Calculated properties

- Sc2LuAlO6 [R3]: DFT-PBE crystal density 5.628 g/cc, average nearest-neighbor distance 2.006 angstrom, lattice parameter along the a axis 5.331 angstrom, lattice constant c 13.95 angstrom, mean bond length between the Sc site and its 6 nearest neighbours 2.144 angstrom